Computed values

## HfCe2O6 (Immm), +3% axial strain in the [100] direction
PET-OMat-S (machine-learned potential) results
energy relative to the unstrained structure: 5.550 meV/atom
longitudinal stress in uniaxial tension (+) or compression (−): 4.671 GPa

## Pd3Pt5Si8 (Pm), +1% axial strain in the [001] direction
PET-OMAD-S (machine-learned potential) results
energy relative to the unstrained structure: 0.663 meV/atom
longitudinal stress in uniaxial tension (+) or compression (−): 1.481 GPa

## Ir2MgO4 (Fd-3m), (001)-plane biaxial strain: +1%
PET-OMAD-S (machine-learned potential) results
energy relative to the unstrained structure: 1.435 meV/atom
avg. in-plane stress (+ = tension): 1.894 GPa

## Ge2Sb2S5 (Cm), +1.6% strain along the [001] axis, no transverse cell relaxation
DFT-r2SCAN results
remark: doubtful: the cells may differ in a second way, such as a distortion that only some of them made, so their differences needn't come from the stated change
energy relative to the unstrained structure: 1.810 meV/atom
longitudinal stress in uniaxial tension (+) or compression (−): -0.134 GPa

## LaMnCo (Imma), +3% biaxial strain in the (001) plane
PET-OMat-S (machine-learned potential) results
energy relative to the unstrained structure: 0.563 meV/atom
avg. in-plane stress (+ = tension): 0.686 GPa

## Cu2CsCl3 (Cmcm), (001)-plane biaxial strain: +4.5%
DFT-PBEsol results
energy relative to the unstrained structure: 4.336 meV/atom
avg. in-plane stress (+ = tension): 0.723 GPa

## TiSe2, sheet, +0.5% biaxial strain in its plane
PET-OMat-S (machine-learned potential) results
energy relative to the unstrained structure: 0.380 meV/atom
mean in-plane 2D stress (positive = tensile): 0.336 N/m

## Ge2ZrTiO8 (P2), (001)-plane biaxial strain: +1.5%
rigid-ion Morse (force field) results
energy relative to the unstrained structure: 5.480 meV/atom
avg. in-plane stress (+ = tension): 5.029 GPa

## NbTaO5 (P2/m), (001)-plane biaxial strain: -1.5%
PET-MAD-S 1.6 (machine-learned potential) results
energy relative to the unstrained structure: 3.908 meV/atom
avg. in-plane stress (+ = tension): -2.755 GPa

## BiSbSe3, 2D form, isotropic in-plane strain of +1%
PET-MAD-S 1.6 (machine-learned potential) results
energy relative to the unstrained structure: 1.336 meV/atom
mean in-plane 2D stress (positive = tensile): 0.719 N/m

## VRh3 (Pm-3m), +1.6% uniaxial strain along [001]
MACE-MPA-0 (machine-learned potential) results
energy relative to the unstrained structure: 3.311 meV/atom
longitudinal stress in uniaxial tension (+) or compression (−): 4.791 GPa

## SnPtS4 (P2/m), +0.5% biaxial strain in the (100) plane
PET-OMat-S+D3(BJ) (machine-learned potential) results
energy relative to the unstrained structure: 0.568 meV/atom
avg. in-plane stress (+ = tension): 0.888 GPa

## GaIn3Se4 (P3m1), (11-20)-plane biaxial strain: +1%
PBE+D3(BJ) results
energy relative to the unstrained structure: 0.880 meV/atom
avg. in-plane stress (+ = tension): 0.535 GPa

## chalcopyrite copper indium selenide, under +2.25% shear between [100] and [001]
DFT-r2SCAN results
energy relative to the unstrained structure: 1.285 meV/atom
shear stress component: 0.746 GPa

## laitakarite (Bi4Se3), (0001)-plane biaxial strain: +1.6%
PET-OMAD-S+D3(BJ) (machine-learned potential) results
energy relative to the unstrained structure: 1.827 meV/atom
avg. in-plane stress (+ = tension): 0.696 GPa

## WNbS4, 2D form, uniaxial ΔL/L_0 = +1% along the in-plane direction orthogonal to a shortest lattice vector
PET-OMAD-S (machine-learned potential) results
energy relative to the unstrained structure: 0.872 meV/atom
σ_2D (uniaxial, tensile positive): 0.930 N/m

## Sn2K2CS (P3m1), under +2.25% shear between [1-100] and [0001]
PET-MAD-S 1.6 (machine-learned potential) results
energy relative to the unstrained structure: 0.543 meV/atom
shear stress component: 0.267 GPa

## Al3GaP2As2 (Pm), (001)-plane biaxial strain: +2%
DFT-PBE results
energy relative to the unstrained structure: 8.329 meV/atom
avg. in-plane stress (+ = tension): 2.988 GPa

## GeSi3 (Pmn2_1), (010)-plane biaxial strain: -1.5%
GFN1-xTB (tight binding) results
energy relative to the unstrained structure: 5.200 meV/atom
avg. in-plane stress (+ = tension): -2.485 GPa

## corundum-type Ta2Mg4O9, +2.4% biaxial strain parallel to (11-20), zero out-of-plane strain
MACE-MPA-0 (machine-learned potential) results
energy relative to the unstrained structure: 13.14 meV/atom
avg. in-plane stress (+ = tension): 7.465 GPa

## ZnMg3O4 (R-3m), (10-10)-plane biaxial strain: -1.5%
rigid-ion Morse (force field) results
energy relative to the unstrained structure: 4.825 meV/atom
avg. in-plane stress (+ = tension): -5.612 GPa

## ScInGa2O6 (R3), -1% uniaxial strain along [1-100]
DFT-PBEsol results
energy relative to the unstrained structure: 0.808 meV/atom
longitudinal stress in uniaxial tension (+) or compression (−): -2.232 GPa

## BaPbSn2O6 (Amm2), +1% biaxial strain in the (001) plane
DFT-PBE results
energy relative to the unstrained structure: 2.139 meV/atom
avg. in-plane stress (+ = tension): 2.562 GPa

## Sn5Si7 (P3m1), +1.6% biaxial strain in the (10-10) plane, other dimensions held
DFT (LDA) results
energy relative to the unstrained structure: 6.517 meV/atom
avg. in-plane stress (+ = tension): 2.501 GPa